Mo(110) slab with a p(2×1) array of O adatoms in threefold-coordinated hollows (½ monolayer), C atom (in C2H5; bonded to 3 H and C) of reacted GaEt3 (split into C4H10Ga (on O) and C2H5 (on Mo)), coverage 0.89 per nm²; PBEsol ΔSCF on r2SCAN+rVV10 geometries (remark: not checked against measurements; other products may be lower); C 1s core-electron binding energy shift (ΔCEBE) from C bonded to 3 H and C in an isolated GaEt3 molecule, with the adsorbate-free slab's work function added: -0.95 eV
polar orthorhombic (Pca21) ZrO2 with Al on 6.25% of the cation sites and compensating vacancies on 1.56% of the O sites, (111) film at +1% biaxial strain, one quasi-random Zr30Al2O63 cell, uniform polarization reversal with oxygen crossing the cation planes, through Pbcm; DFT (LDA) (remark: not checked against measurements); switching barrier Eb: 138.4 meV per formula unit; energy difference between the reversed and initial states at fixed dopant positions: 18.2 meV per formula unit; ½ΔP on switching, c-axis component: 73.4 μC/cm²
AlMe2Cl adsorbed on hydroxylated monoclinic HfO2(-111), with 2.3 terminal OH and 2.3 bridging OH per nm², coverage 0.76 per nm², intact; ωB97M-V//r2SCAN+rVV10 (remark: not checked against measurements); adsorption energy with respect to 1/2 (AlMe2Cl)2(g): -1.78 eV
hydroxylated bixbyite In2O3(111) (3.4 bridging OH nm⁻²), reaction O-H* + ZnCl2 → O-ZnCl* + HCl (first ligand exchange), 1.78 nm² cell; transition-state theory on RPBE//r2SCAN+rVV10 (remark: r2SCAN+rVV10 missed its lab check on barriers; the products lie above the transition state); base-10 logarithm of the rate constant (s⁻¹) at 100 °C, with the adsorbed state as the initial state: -5.2; base-10 logarithm of the rate constant (s⁻¹) at 200 °C, with the adsorbed state as the initial state: -1.2; base-10 logarithm of the rate constant (s⁻¹) at 300 °C, with the adsorbed state as the initial state: 1.5; base-10 logarithm of the rate constant (s⁻¹) at 400 °C, with the adsorbed state as the initial state: 3.4